Simulation summary

When a neutral Al-site vacancy (next to 4 Al, 2 Mo, 6 Ni and 2 Ti) in TiMoNi2Al4 (Pmm2) (supercell size: 32 atoms) is calculated with r²SCAN, the mean outward shift of the defect site's first shell of neighbours is 0.005 Å and the largest shift of a host atom is 0.138 Å.

When a neutral Pd-site vacancy (site 2 of 2) in YPd4Zn8 (C2/m) (supercell size: 26 atoms) is calculated with r²SCAN, the mean outward shift of the defect site's first shell of neighbours is -0.063 Å and the largest shift of a host atom is 0.198 Å.

We ran r²SCAN on a neutral Nb-on-Ag antisite in NbCo4Ag (F-43m) (supercell size: 24 atoms) and found that its mean outward shift of the defect site's first shell of neighbours is 0.010 Å and its largest shift of a host atom is 0.028 Å.

When a neutral Se-site vacancy (site 1 of 3) in Hf3ZrSe3Te5 (P3m1) (supercell size: 48 atoms) is calculated with r2SCAN+D3(BJ), the mean outward shift of the defect site's first shell of neighbours is 0.036 Å and the largest shift of a host atom is 0.050 Å.

When a neutral Sc-site vacancy (site 1 of 3) in Sc5Te8 (C2/m) (supercell size: 26 atoms) is calculated with r²SCAN, the mean outward shift of the defect site's first shell of neighbours is 0.005 Å and the largest shift of a host atom is 0.141 Å.

When a neutral Zn vacancy (site 3 of 5) in La2Zn7Ga (P-4m2) (30-atom cell) is calculated with r²SCAN, the mean outward shift of the defect site's first shell of neighbours is -0.011 Å and the largest shift of a host atom is 0.235 Å.

We ran HSE on a neutral Se-on-S antisite in Mg3CdS2Se2 (Cmm2) (32-atom cell) and found that its mean outward shift of the defect site's first shell of neighbours is 0.091 Å and its largest shift of a host atom is 0.098 Å.

When a neutral In-site vacancy in IrCuIn4 (Fmmm) (supercell size: 24 atoms) is calculated with r²SCAN, the mean outward shift of the defect site's first shell of neighbours is -0.096 Å and the largest shift of a host atom is 0.645 Å.

When a neutral Hf-on-Ga antisite in Hf2GaC (R3m) (supercell size: 28 atoms) is calculated with r²SCAN (remark: doubtful: the result may have an error that comes from the set-up or the analysis), the mean outward shift of the defect site's first shell of neighbours is -0.025 Å.

When a neutral Zn-site vacancy in Pt9Zn2In (P4/mmm) (supercell size: 24 atoms) is calculated with r²SCAN, the mean outward shift of the defect site's first shell of neighbours is -0.018 Å and the largest shift of a host atom is 0.034 Å.

We ran r²SCAN on a neutral Ge-site vacancy (site 3 of 3) in SnGe5Te6 (Pm) (supercell size: 24 atoms) and found that its mean outward shift of the defect site's first shell of neighbours is 0.069 Å and its largest shift of a host atom is 0.212 Å.

We ran r²SCAN on a neutral Si-site vacancy (site 6 of 8) in Ir3PtNi4Si8 (Pm) (supercell size: 32 atoms) and found that its mean outward shift of the defect site's first shell of neighbours is 0.047 Å and its largest shift of a host atom is 0.124 Å.

When a neutral Te-site vacancy (site 1 of 6) in ScSb5Se3Te6 (P1) (supercell size: 30 atoms) is calculated with r2SCAN+D3(BJ), the mean outward shift of the defect site's first shell of neighbours is -0.198 Å and the largest shift of a host atom is 0.552 Å.

We ran r²SCAN on a neutral Ta-site vacancy (site 3 of 4) in Zr3Ta4C7 (P1) (supercell size: 42 atoms) and found that its mean outward shift of the defect site's first shell of neighbours is 0.087 Å and its largest shift of a host atom is 0.110 Å.

When a neutral O-site vacancy (next to 1 Pb and 1 Ti) in Ba3Ti2PbO9 (P-3m1) (supercell size: 30 atoms) is calculated with HSE, the mean outward shift of the defect site's first shell of neighbours is -0.032 Å and the largest shift of a host atom is 0.410 Å.

We ran r²SCAN on a neutral Mg-site vacancy in MgSc2Hf (R-3m) (supercell size: 36 atoms) and found that its mean outward shift of the defect site's first shell of neighbours is 0.002 Å and its largest shift of a host atom is 0.037 Å.

When a neutral Pt-on-Al antisite in MgPt2Al (P4/mmm) (supercell size: 32 atoms) is calculated with r²SCAN, the mean outward shift of the defect site's first shell of neighbours is 0.031 Å and the largest shift of a host atom is 0.122 Å.

When a neutral Se-on-S antisite in Pb2CdSSe2 (Imm2) (30-atom cell) is calculated with r²SCAN, the mean outward shift of the defect site's first shell of neighbours is 0.059 Å and the largest shift of a host atom is 0.073 Å.

When a neutral Co-site vacancy (site 3 of 4) in NbCo9Al2 (P4/mmm) (supercell size: 48 atoms) is calculated with GGA-PBEsol, the mean outward shift of the defect site's first shell of neighbours is -0.018 Å and the largest shift of a host atom is 0.036 Å.

We ran HSE on a neutral Cd-on-Sr antisite in Sr2CdO3 (Immm) (supercell size: 30 atoms) and found that its mean outward shift of the defect site's first shell of neighbours is -0.074 Å and its largest shift of a host atom is 0.088 Å.

We ran r²SCAN on a neutral Sb-site vacancy in Ca5Zn2Sb (Fmmm) (supercell size: 32 atoms) and found that its mean outward shift of the defect site's first shell of neighbours is 0.051 Å and its largest shift of a host atom is 0.229 Å.

When a neutral Ge-site vacancy in FeNi6Ge (P4/mmm) (supercell size: 32 atoms) is calculated with r²SCAN, the mean outward shift of the defect site's first shell of neighbours is -0.035 Å and the largest shift of a host atom is 0.039 Å.

We ran r²SCAN on a neutral Ru-on-W antisite (site 1 of 3) in W3MoRu12 (Pmm2) (supercell size: 32 atoms) and found that its mean outward shift of the defect site's first shell of neighbours is -0.017 Å and its largest shift of a host atom is 0.023 Å.

When a neutral Ir-on-Sc antisite (next to 8 Ru) in Sc3Ru2Ir (P4/mmm) (supercell size: 24 atoms) is calculated with r²SCAN, the mean outward shift of the defect site's first shell of neighbours is -0.049 Å and the largest shift of a host atom is 0.051 Å.

We ran r²SCAN on a neutral Zr-site vacancy (next to 12 Co and 4 Zr) in Zr3NbCo8 (Cm) (supercell size: 36 atoms) and found that its mean outward shift of the defect site's first shell of neighbours is -0.058 Å and its largest shift of a host atom is 0.549 Å.

We ran r²SCAN on a neutral Zn-site vacancy (site 6 of 8) in Zn8SSe4Te3 (Pm) (supercell size: 32 atoms) and found that its mean outward shift of the defect site's first shell of neighbours is -0.028 Å and its largest shift of a host atom is 0.152 Å.

We ran r²SCAN on a neutral Al-site vacancy (site 2 of 4) in Ga2Al4N3P3 (Cm) (supercell size: 48 atoms) (remark: doubtful: the result may have an error that comes from the set-up or the analysis) and found that its mean outward shift of the defect site's first shell of neighbours is 0.517 Å.

When a neutral U-on-Os antisite in UOs3B2 (P6/mmm) (supercell size: 36 atoms) is calculated with GGA-PBEsol, the mean outward shift of the defect site's first shell of neighbours is 0.045 Å and the largest shift of a host atom is 0.391 Å.

We ran r²SCAN on a neutral H-site vacancy in CaAgRhH6 (F-43m) (supercell size: 72 atoms) and found that its mean outward shift of the defect site's first shell of neighbours is -0.042 Å and its largest shift of a host atom is 0.233 Å.

When a neutral Ga-site vacancy in Hf2In4Ga (P4/mbm) (supercell size: 28 atoms) is calculated with r²SCAN, the mean outward shift of the defect site's first shell of neighbours is -0.045 Å and the largest shift of a host atom is 0.095 Å.

When a neutral Ag-site vacancy (site 1 of 3) in Ba2Ag4Ga3Al (C222) (supercell size: 30 atoms) is calculated with r²SCAN, the mean outward shift of the defect site's first shell of neighbours is -0.045 Å and the largest shift of a host atom is 0.316 Å.

When a neutral Pd-on-La antisite in La3IrPd2Sn3 (P-62m) (supercell size: 27 atoms) is calculated with r²SCAN, the mean outward shift of the defect site's first shell of neighbours is -0.016 Å and the largest shift of a host atom is 0.124 Å.